DFT results

- CoIn2GeO6 (R3): r2SCAN+U elastic constant C15 3.3 GPa
- NbAgAu2 (P4/mmm): r²SCAN elastic constant C11 197 GPa, elastic constant C12 114 GPa, elastic constant C13 133 GPa, elastic constant C33 190 GPa, elastic constant C44 63.3 GPa, elastic constant C66 30.3 GPa
- LiFeGeO4 (Imma): r2SCAN+U elastic constant C44 100 GPa, elastic constant C55 107 GPa, elastic constant C66 55.4 GPa
- BaCu2SnS4 (C2): r²SCAN elastic constant C11 67.9 GPa, elastic constant C12 41.5 GPa, elastic constant C13 22.2 GPa, elastic constant C22 94.8 GPa, elastic constant C23 21.3 GPa, elastic constant C33 45.6 GPa
- C4H20MnN2O10S2 (P-1): r2SCAN+U+rVV10 elastic constant C45 -4.1 GPa, elastic constant C46 0.3 GPa, elastic constant C56 -5.4 GPa
- Ba2V(BO3)2 (C2/m): r2SCAN+U elastic constant C44 8.5 GPa, elastic constant C55 31.7 GPa, elastic constant C66 58.0 GPa, elastic constant C15 25.5 GPa, elastic constant C25 -4.1 GPa, elastic constant C35 1.7 GPa
- CoCrV4O12 (P1): r2SCAN+U elastic constant C11 114 GPa, elastic constant C12 52.4 GPa, elastic constant C13 54.3 GPa, elastic constant C22 137 GPa, elastic constant C23 37.1 GPa, elastic constant C33 119 GPa
- Cr3Rh (Pm-3n): r²SCAN elastic constant C11 269 GPa, elastic constant C12 45.1 GPa, elastic constant C44 66.5 GPa